{"compound": "Cs2NaFeBr6", "space_group": "No. 225", "method": "vdW-DF2", "remark": "not the ground state; doubtful", "conduction-band effective mass [m₀]": 3.05}
{"compound": "ScAl4N5", "space_group": "Immm", "system": "-3.6% biaxial strain in the (001) plane", "method": "MGGAC", "conduction-band effective mass [m₀]": 0.52}
{"compound": "Cs2NaGaBr6", "space_group": "No. 225", "method": "WC", "conduction-band effective mass [m₀]": 0.31}
{"compound": "C4H6N2S2Sn", "space_group": "No. 59", "system": "at a pressure of 2 GPa", "method": "r2SCAN+rVV10+SOC", "conduction-band effective mass [m₀]": 0.91}
{"compound": "delafossite AgAlO2", "space_group": "R-3m", "system": "-0.75% uniaxial strain along [11-20]", "method": "HLE16", "conduction-band effective mass [m₀]": 0.48}
{"compound": "SO2", "space_group": "Aea2", "method": "EV93", "conduction-band effective mass [m₀]": 3.24}
{"compound": "Al4Se4TeS", "space_group": "No. 25", "system": "-1.5% isotropic strain within the (100) plane", "method": "mBJ", "conduction-band effective mass [m₀]": 0.56}
{"compound": "PbSnS2", "space_group": "No. 2", "method": "DFT-LDA", "conduction-band effective mass [m₀]": 0.22}
{"compound": "C6H6S6", "space_group": "P21/c", "system": "+1.6% uniaxial strain along [010]", "method": "DFT-LDA", "conduction-band effective mass [m₀]": 1.61}
{"compound": "Ag3HfBr7", "space_group": "No. 8", "method": "SCAN+rVV10", "remark": "doubtful", "conduction-band effective mass [m₀]": 1.40}
{"compound": "dialuminum triselenide", "space_group": "No. 109", "method": "GGA-PBEsol", "conduction-band effective mass [m₀]": 0.31}
{"compound": "C30H18", "space_group": "No. 14", "method": "r2SCAN+D3(BJ)", "remark": "doubtful", "conduction-band effective mass [m₀]": 2.38}
{"compound": "indium selenochloride", "space_group": "No. 156", "method": "MS2", "conduction-band effective mass [m₀]": 0.27}
{"compound": "CHF3", "space_group": "P63", "system": "at 8 GPa", "method": "DFT-LDA", "remark": "doubtful", "conduction-band effective mass [m₀]": 4.71}
{"compound": "bismuth diselenide", "space_group": "No. 2", "system": "at a pressure of 3 GPa", "method": "GAM", "conduction-band effective mass [m₀]": 0.11}
{"compound": "Ca2B2SiO7", "space_group": "P-421m", "method": "GGA-PBEsol", "conduction-band effective mass [m₀]": 0.56}